Simulation summary

formula, system, functional, net rise of the GaCl over the first 21.09 fs [Å], net rise of the GaCl over the first 42.07 fs [Å], net rise of the GaCl over the first 66.58 fs [Å], net rise of the GaCl over the first 102.31 fs [Å], net rise of the GaCl over the first 151.43 fs [Å], net rise of the GaCl over the first 205.01 fs [Å]
"initially bare GaAs(110), then modified (added Cl: 5.9 per nm²)", "recoil ejection of GaCl from the surface, kick along the outward normal to the group GaCl as a whole, which has 2 Ga-As and 1 Ga-Cl bonds to the surface and whose Ga lies 1.95 Å below the highest atom, 1.35 nm² cell at 0 K, one trajectory after a recoil of 4.296 eV", r2SCAN molecular dynamics, 0.580, 1.07, 1.52, 2.01, 2.52, 3.03